{"compound": "Cr2O3", "space_group": "R-3c", "method": "SCAN", "remark": "in its own antiferromagnetic order", "net spin moment [Bohr magnetons per atom]": 0.00}
{"compound": "lacunar spinel AlS8V4", "space_group": "F-43m, no. 216", "method": "r²SCAN0", "remark": "in its own antiferromagnetic order", "net spin moment [Bohr magnetons per atom]": 0.00}